Calculated properties

A Rh_Al center in α-alumina (No. 167) (charge +1, spin 1/2, about C1 symmetry, nucleus: Al with 6 O at 1.83 to 2.01 Å, 2.84 Å from the atom with the most spin) was studied in DD-PBE0 on HSE06 geometries, where its quadrupole coupling eQVzz/h of ²⁷Al equals -2.58 MHz and its net spin on the atom (in its Voronoi cell) equals 0.001 electrons.
Within HSE06, F on O's site next to N on O's site in cubic Y2O3 (Ia-3) (charge -1, spin 1/2, about C1 symmetry, nucleus: Y with 6 O at 2.28 to 2.34 Å, 3.84 Å from the atom with the most spin) (remark: hardly checked against measurements for such a metal; this charge is never the stable one; the orbital term is left out, and may be large; the isotropic part lacks core polarization) is found to have a principal ⁸⁹Y hyperfine value (smallest in size) of -25.3 MHz, a principal ⁸⁹Y hyperfine value (middle in size) of -25.4 MHz and a principal ⁸⁹Y hyperfine value (largest in size) of -29.5 MHz.
the second intermediate in the aqueous cleavage of the Si-Si bond of SiH3-SiH3 (a cluster model of silicon) by F⁻ (4 further explicit waters, etchant at 1 mol/L, associative path; at this point: with the bond broken and a new group on the center) was studied in ωB97M-V/SMD//B3LYP-D4, where its intrinsic atomic orbital charge on the central Si equals 1.06 e, its intrinsic atomic orbital charge on the leaving Si equals -0.30 e and its Si-F Wiberg bond order (new bond) equals 0.54.
the dissociation of adsorbed CH4 into adsorbed CH3 and H on Mo/Si-terminated tetragonal MoSi2(110) was studied in RPBE//rev-vdW-DF2, where its energy of the transition state relative to the gas-phase reactant equals 1.20 eV.
SiH3Cl adsorbed on the Si-terminated TaSi2(10-12) surface pre-covered by 9.2 Cl nm⁻² (slab area 1.53 × 10⁻¹⁴ cm² per cell) was studied in r2SCAN+rVV10//rev-vdW-DF2 (remark: the same calculation in rev-vdW-DF2 missed its lab check on clean surfaces; the surface itself rearranges; the layer rearranges into a lower form than its reference; may include a further rebuilding of the surface; the layer is metastable), where its adsorption energy (negative if bound) equals -0.25 eV.
the loss of one H atom from adsorbed Mo(CH2CHCHCH2)3 to the Mo(110) surface, leaving Mo(CH2CHCHCH2)2(CH2CHCHCH)* and H*, at a NH precoverage of 9.1 per nm² (slab area 1.75 × 10⁻¹⁴ cm² per cell) was studied in RPBE//rev-vdW-DF2 (remark: the layer has a lower arrangement that the search missed; the barrier may be too low, as DFT didn't follow the whole path; any barrier to entering the layer is left out), where its energy of the transition state relative to the gas-phase reactant equals 1.93 eV.
Within RPBE on r2SCAN geometries, dissolved Bi in ScAl (Pm-3m) (rich limits set by the pure elements or spontaneous vacancies, ignoring other compounds) (remark: the same calculation in r2SCAN missed its lab check; this route is in doubt) is found to have an equilibrium activation energy of diffusion by Al vacancies, from its most stable site (Sc-rich) of 2.41 eV and an equilibrium activation energy of diffusion by Al vacancies, from its most stable site (Al-rich) of 3.27 eV.
Within r2SCAN, interfacial W replacing Al in the CSL-matched NiAl(110)/AlN(000-1) interface with N-terminated wurtzite AlN (solute in place of Al, 0.8 Å away from the interface plane, areal density one solute per 0.93 nm², 8:11 cell matching, rotation angle 12.4°, AlN in-plane strains of 3.7% and -2.7%) (remark: not checked against measurements; an idealized interface, with no sites tried inside the AlN) is found to have a segregation energy from a substitutional site in bulk NiAl (negative if bound) of 0.10 eV.
Within HISS + transition-state theory with a kT/h prefactor, a Si dangling bond (backed by two C and one O) near the interface of SiO2 on 3C-SiC(001) (0.8 Å into the 3C-SiC from interface 1, total charge 0, reaction: Si• + H2O → Si-OH + H) (remark: one path at one site in one model; the bonds that change differ from those named; a higher saddle may be missing; not checked against measurements) is found to have a log10 of the zero-point-corrected forward rate per second (at 125 °C) of -16.8 and a log10 of the zero-point-corrected forward rate per second (at 400 °C) of -4.4.
SiH4 on Ru(10-15) with 8.9 preadsorbed O atoms per nm² (slab area 1.35 × 10⁻¹⁴ cm² per cell) was studied in rev-vdW-DF2 (remark: this method missed its lab check on clean surfaces; the layer rearranges into a higher form than its reference, and a lower one may exist; it may split as it lands; the search may have missed a lower arrangement of the layer), where its adsorption energy (negative if bound) equals -1.26 eV.
A Mo_Si center in Si2CN4 (silicon carbodiimide nitride) (No. 41) (atoms exchanged with reservoirs of the pure elements) was studied in HSE06 (remark: a hybrid suits this metal reservoir poorly; not checked against measurements), where its formation energy with Fermi level in mid gap equals 4.06 eV, its most stable charge with Fermi level in mid gap equals 0.00 e, its formation energy with Fermi level at valence band top (charge +2) equals 1.25 eV, its formation energy with Fermi level at valence band top (charge +1) equals 2.05 eV, its formation energy with Fermi level at valence band top (charge 0) equals 4.06 eV and its formation energy with Fermi level at valence band top (charge -1) equals 7.79 eV.
Within HSE06-D3(BJ)//r2SCAN+rVV10 with a CCSD(T) cluster correction, the etch step (*Ge)SiH(OH)2 + H2O(g) → *GeH + SiH(OH)3(g) (H2O breaking the last Si-Ge back bond) on H-terminated Ge(111) (one H per surface Ge atom) (simulation box with 1.25 nm² in-plane area) (remark: not checked against measurements) is found to have an adsorption energy before reaction (negative if bound) of -0.37 eV, a reaction energy (from the separated reactants to the separated products) of -0.72 eV, a reaction energy (from the separated reactants to the adsorbed products, before desorption) of -0.99 eV and a desorption energy of the gaseous product of 0.27 eV.